First-principles data

formula  system  functional  remark  result
a-SiO₂ with an OH site density of 4.1 sites/nm²  reaction O-[C8H11O2Si]* + HfCl4 → O-HfCl3* + [C8H11O2Si]Cl at a full inhibitor layer of trimethoxy(phenyl)silane (bound by SiPh(OMe)3 + H* → SiC8H11O2* + CH4O; 2.1 per nm²), cell footprint 1.45 nm², gas pressure set to 10 Pa  transition-state theory on rev-vdW-DF2//r2SCAN+rVV10  not checked against measurements; one patch of a glass that a learned potential made; the slab has a lower form; with estimated vibrations  log10 of the net rate per site in s⁻¹, ignoring competing reactions (150 °C) -18.3; log10 of the net rate per site in s⁻¹, ignoring competing reactions (250 °C) -15.1; log10 of the net rate per site in s⁻¹, ignoring competing reactions (350 °C) -13.0
bare Cu(111)  reaction C4H9S* + H2O → BuSH + OH* at a full inhibitor layer of butanethiol (bound by BuSH → C4H9S* + ½ H2; 6.1 per nm²), 1.48 nm² cell, gas at 10 Pa  transition-state theory on r2SCAN+rVV10  this method missed its lab check on layers' densities and losses; a higher saddle may lie on the way  log10 of the net rate per site in s⁻¹, ignoring competing reactions (150 °C) -12.7; log10 of the net rate per site in s⁻¹, ignoring competing reactions (250 °C) -9.0; log10 of the net rate per site in s⁻¹, ignoring competing reactions (350 °C) -6.8; log10 of the net rate per site in s⁻¹, ignoring competing reactions (450 °C) -5.5
amorphous Si3N4 with 4.3 NH2 and 4.3 NH per nm²  reaction [C6H4N3]* + Ru(tmm)(CO)3 → [C6H4N3]Ru(tmm)(CO)2* + CO (Ru(tmm)(CO)3 = tricarbonyl(trimethylenemethane)ruthenium) at a full inhibitor layer of benzotriazole (bound by benzotriazole + NH2* → C6H4N3* + NH3; 3.4 per nm²), 1.16 nm² cell, gas at 10 Pa  transition-state theory on ωB97M-V//r2SCAN+rVV10  not checked against measurements; from a constrained structure, not a true saddle; its edge-sharing tetrahedra may be unusually reactive; one patch of a glass that a learned potential made; the final products' energy is unknown; the slab has a lower form; with estimated vibrations  log10 of the net rate per site in s⁻¹, ignoring competing reactions (150 °C) -38.5; log10 of the net rate per site in s⁻¹, ignoring competing reactions (250 °C) -31.2; log10 of the net rate per site in s⁻¹, ignoring competing reactions (350 °C) -26.2
amorphous HfO2 with 6.7 OH per nm²  reaction [C4H9O3P]H* + Hf(NEtMe)4 → [C4H9O3P]Hf(NEtMe)3* + HNEtMe (Hf(NEtMe)4 = tetrakis(ethylmethylamido)hafnium) at a full inhibitor layer of butylphosphonic acid (bound by BuPO3H2 + OH* → PC4H10O3* + H2O; 3.3 per nm²), less one molecule per cell,, 1.19 nm² cell, gas at 10 Pa  transition-state theory on r2SCAN+rVV10  not checked against measurements; an unconfirmed saddle; one patch of a glass that a learned potential made; other bonds change too; the separated products may be too high; with estimated vibrations  log10 of the net rate per site in s⁻¹, ignoring competing reactions (150 °C) 2.4; log10 of the net rate per site in s⁻¹, ignoring competing reactions (250 °C) 0.9; log10 of the net rate per site in s⁻¹, ignoring competing reactions (350 °C) -0.1
amorphous Al2O3 with 7.2 OH per nm²  reaction O-H* + PH2(tBu) → O-PH2* + isobutane (PH2(tBu) = (tert-butyl)phosphine), 1.11 nm² cell, gas at 10 Pa  transition-state theory on rev-vdW-DF2//r2SCAN+rVV10  this method missed its lab check on sticking probabilities; one patch of a glass that a learned potential made; other bonds change too; the slab has a lower form; with estimated vibrations  log10 of the net rate per site in s⁻¹, ignoring competing reactions (150 °C) -24.0; log10 of the net rate per site in s⁻¹, ignoring competing reactions (250 °C) -19.4; log10 of the net rate per site in s⁻¹, ignoring competing reactions (350 °C) -16.3; log10 of the net rate per site in s⁻¹, ignoring competing reactions (450 °C) -13.9
bare W(110)  reaction Hf(MeCp)2Me(OMe) → C14H19HfO* + H* (by C-H scission; Hf(MeCp)2Me(OMe) = methoxo(methyl)bis(methylcyclopentadienyl)hafnium) at a full inhibitor layer of 3-hexyne (bound by hexyne → C6H9* + ½ H2; 3.4 per nm²), 1.48 nm² cell, gas at 10 Pa  transition-state theory on optB88-vdW//r2SCAN+rVV10  not checked against measurements; a product has no bond to the surface, and might desorb; assumes that the H is carried off; with estimated vibrations  log10 of the net rate per site in s⁻¹, ignoring competing reactions (150 °C) -15.6; log10 of the net rate per site in s⁻¹, ignoring competing reactions (250 °C) -13.5; log10 of the net rate per site in s⁻¹, ignoring competing reactions (350 °C) -12.0
amorphous WO₃ with 4.1 OH/nm² (model of the native oxide on W)  reaction O-H* + butanal → O-(butanal·H)*, cell footprint 1.46 nm², gas pressure set to 10 Pa  transition-state theory on r2SCAN+rVV10  this method missed its lab check on sticking probabilities; one patch of a glass that a learned potential made; the product can fall back, so it assumes a further step that takes 1 s  log10 of the net rate per site in s⁻¹, ignoring competing reactions (150 °C) -7.1; log10 of the net rate per site in s⁻¹, ignoring competing reactions (250 °C) -8.5; log10 of the net rate per site in s⁻¹, ignoring competing reactions (350 °C) -9.5; log10 of the net rate per site in s⁻¹, ignoring competing reactions (450 °C) -10.2
Si(100)-(2×1):H with one H per dimer atom  reaction Si-H* + BuSH → Si-SBu* + H2 (BuSH = butanethiol), cell footprint 1.18 nm², gas pressure set to 10 Pa  transition-state theory on ωB97M-V//r2SCAN+rVV10  r2SCAN+rVV10 missed its lab check on sticking probabilities; with estimated vibrations  log10 of the net rate per site in s⁻¹, ignoring competing reactions (150 °C) -18.6; log10 of the net rate per site in s⁻¹, ignoring competing reactions (250 °C) -15.1; log10 of the net rate per site in s⁻¹, ignoring competing reactions (350 °C) -12.8; log10 of the net rate per site in s⁻¹, ignoring competing reactions (450 °C) -11.0
TiN (100), bare  reaction Mo(PhEt)2 → Mo(PhEt)* + PhEt* (Mo(PhEt)2 = bis(ethylbenzene)molybdenum) at a full inhibitor layer of bis(dimethylamino)dimethylsilane (bound by SiMe2(NMe2)2 → SiC4H12N* + C2H6N*; 1.1 per nm²), less one molecule per cell,, cell footprint 1.78 nm², gas pressure set to 10 Pa  transition-state theory on optB88-vdW//r2SCAN+rVV10  not checked against measurements; a by-product's leaving isn't counted; a structure isn't fully relaxed; from a constrained structure, not a true saddle; with estimated vibrations  log10 of the net rate per site in s⁻¹, ignoring competing reactions (150 °C) 4.2; log10 of the net rate per site in s⁻¹, ignoring competing reactions (250 °C) 4.1; log10 of the net rate per site in s⁻¹, ignoring competing reactions (350 °C) 4.1
Ru (0001), bare  reaction [C4H7O]* + Hf(NEtMe)4 → NEtMe* + [C4H7O]Hf(NEtMe)3* (Hf(NEtMe)4 = tetrakis(ethylmethylamido)hafnium) at a full inhibitor layer of butanal (bound by butanal → C4H7O* + ½ H2; 3.8 per nm²), less one molecule per cell,, cell footprint 1.57 nm², gas pressure set to 10 Pa  transition-state theory on r2SCAN+rVV10  not checked against measurements; the product can fall back, so it assumes a further step that takes 1 s; with estimated vibrations  log10 of the net rate per site in s⁻¹, ignoring competing reactions (150 °C) -4.2; log10 of the net rate per site in s⁻¹, ignoring competing reactions (250 °C) -4.9; log10 of the net rate per site in s⁻¹, ignoring competing reactions (350 °C) -7.0
native copper oxide modeled as Cu₂O(100) with 5.6 bridging OH nm⁻²  reaction O-H* + Ru(tmm)(CO)3 → O-Ru(CO)3(tmm·H)* (Ru(tmm)(CO)3 = tricarbonyl(trimethylenemethane)ruthenium) at a full inhibitor layer of bis(dimethylamino)dimethylsilane (bound by SiMe2(NMe2)2 + H* → SiC4H12N* + C2H7N; 1.4 per nm²), less one molecule per cell,, cell footprint 1.43 nm², gas pressure set to 10 Pa  transition-state theory on HSE06-D3(BJ)//r2SCAN+rVV10  not checked against measurements; the product can fall back, so it assumes a further step that takes 1 s; with estimated vibrations  log10 of the net rate per site in s⁻¹, ignoring competing reactions (150 °C) -10.7; log10 of the net rate per site in s⁻¹, ignoring competing reactions (250 °C) -11.3; log10 of the net rate per site in s⁻¹, ignoring competing reactions (350 °C) -11.7
hydroxylated monoclinic ZrO2(-111), with 4.5 bridging OH per nm²  reaction RuCpEt(CO)2 → Ru(C5H5)Et(CO)* + CO (RuCpEt(CO)2 = dicarbonyl(cyclopentadienyl)(ethyl)ruthenium), 1.33 nm² cell, gas at 10 Pa  transition-state theory on ωB97M-V//r2SCAN+rVV10  r2SCAN+rVV10 missed its lab check on sticking probabilities; with estimated vibrations  log10 of the net rate per site in s⁻¹, ignoring competing reactions (150 °C) -11.8; log10 of the net rate per site in s⁻¹, ignoring competing reactions (250 °C) -9.8; log10 of the net rate per site in s⁻¹, ignoring competing reactions (350 °C) -8.4; log10 of the net rate per site in s⁻¹, ignoring competing reactions (450 °C) -7.4
AlN(0001), with NH2 on three in four of the top Al atoms and NH3 on the rest, carrying the product of Mo(CO)6 → Mo(CO)5* + CO  reaction Mo(CO)5* + H2 → Mo(CO)5(H2) (which leaves the surface), cell footprint 1.00 nm², gas pressure set to 10 Pa  transition-state theory on r2SCAN+rVV10  not checked against measurements; the polar slab has an unscreened field  log10 of the net rate per site in s⁻¹, ignoring competing reactions (150 °C) -6.6; log10 of the net rate per site in s⁻¹, ignoring competing reactions (250 °C) -4.5; log10 of the net rate per site in s⁻¹, ignoring competing reactions (350 °C) -3.0; log10 of the net rate per site in s⁻¹, ignoring competing reactions (450 °C) -1.9
a-Ta₂O₅ with an OH site density of 4.7 sites/nm²  reaction [C4H9O3P]H* + Ru(EtCp)2 → [C4H9O3P]Ru(EtCp)* + EtCpH (Ru(EtCp)2 = bis(ethylcyclopentadienyl)ruthenium) at a full inhibitor layer of butylphosphonic acid (bound by BuPO3H2 + OH* → PC4H10O3* + H2O; 4.7 per nm²), less one molecule per cell,, cell footprint 1.27 nm², gas pressure set to 10 Pa  transition-state theory on r2SCAN+rVV10  not checked against measurements; from a constrained structure, not a true saddle; one patch of a glass that a learned potential made; the reference layer relaxed to a lower form; the separated products may be too high; the slab has a lower form; with estimated vibrations  log10 of the net rate per site in s⁻¹, ignoring competing reactions (150 °C) -17.2; log10 of the net rate per site in s⁻¹, ignoring competing reactions (250 °C) -13.1; log10 of the net rate per site in s⁻¹, ignoring competing reactions (350 °C) -10.3
amorphous MoO₃ with 4.1 OH/nm² (model of the native oxide on Mo)  reaction Hf(NMe2)4 → Hf(NMe2)3* + NMe2* (Hf(NMe2)4 = tetrakis(dimethylamido)hafnium) at a full inhibitor layer of ethanol (bound by EtOH + OH* → C2H5O* + H2O; 3.4 per nm²), less one molecule per cell,, cell footprint 1.46 nm², gas pressure set to 10 Pa  transition-state theory on rev-vdW-DF2//r2SCAN+rVV10  not checked against measurements; a structure isn't fully relaxed; from a constrained structure, not a true saddle; its electronic state is in doubt; one patch of a glass that a learned potential made; other bonds change too; the product can fall back, so it assumes a further step that takes 1 s; with estimated vibrations  log10 of the net rate per site in s⁻¹, ignoring competing reactions (150 °C) 1.4; log10 of the net rate per site in s⁻¹, ignoring competing reactions (250 °C) 0.7; log10 of the net rate per site in s⁻¹, ignoring competing reactions (350 °C) -1.8
adsorbate-free (010) face of NiSi (Miller indices referred to the Pnma cell with b shortest)  reaction Ru(tmm)(CO)3 → Ru(tmm)(CO)2* + CO* (Ru(tmm)(CO)3 = tricarbonyl(trimethylenemethane)ruthenium) at a full inhibitor layer of (dimethylamino)trimethylsilane (bound by SiMe3(NMe2) → SiC5H14N* + ½ H2; 0.9 per nm²), cell footprint 1.13 nm², gas pressure set to 10 Pa  transition-state theory on optB88-vdW//r2SCAN+rVV10  not checked against measurements; the product can fall back, so it assumes a further step that takes 1 s; the slab has a lower form; with estimated vibrations  log10 of the net rate per site in s⁻¹, ignoring competing reactions (150 °C) 4.1; log10 of the net rate per site in s⁻¹, ignoring competing reactions (250 °C) 0.9; log10 of the net rate per site in s⁻¹, ignoring competing reactions (350 °C) -1.8